At the PBEsol level, Pt3RhAl4 in Im-3m (remark: doubtful: the cell and its end members may not have kept one structure) shows a formation energy referenced to the Pm-3m phases of RhAl and PtAl of 15.56 meV per atom.
According to MACE-MPA-0 (machine-learned potential), PtRh3Al4 in Im-3m (remark: doubtful: the cell and its end members may not have kept one structure) has a formation energy referenced to the Pm-3m phases of RhAl and PtAl of 3.046 meV per atom.
At the rVV10 level, RhPtAl2 in P4/mmm (remark: doubtful: the cell and its end members may not have kept one structure) shows a formation energy referenced to the Pm-3m phases of RhAl and PtAl of -3.479 meV per atom.